Computed values

According to r2SCAN on r2SCAN+rVV10 geometries, intact adsorbed Hf(NEtMe)4 on bare Cu(111) (coverage 0.67 per nm²) has a post-adsorption work function φ of 3.57 eV.
According to r2SCAN on r2SCAN+rVV10 geometries, reacted Hf(NEtMe)4 (turned into C12H35HfN4 (with H3 from the slab, on O)) on TiN(111) with a mixed O/OH termination (O:OH = 2:1) filling all sites of the next N layer (0.62 nm⁻² coverage) (remark: an idealized termination; other products may be lower) has a post-adsorption work function φ of 2.05 eV.
At the r2SCAN on r2SCAN+rVV10 geometries level, intact adsorbed Zr(NMe2)4 on clean NiSi(010) slab (Miller indices referred to the Pnma cell with b shortest) (0.44 nm⁻² coverage) (remark: the thin slab distorts; the surface is metastable, as it has a lower form; partly dissociated, with a bond stretched by over 18%) shows a post-adsorption work function φ of 3.79 eV.
At the r2SCAN on r2SCAN+rVV10 geometries level, the adsorbed product of the step Hf(NMe2)4 → Hf(NMe2)3* + NMe2* on W(110), with half a layer of O in threefold hollows (2×1) (coverage 0.88 per nm²) (remark: the product may have lower forms) shows a post-adsorption work function φ of 3.63 eV.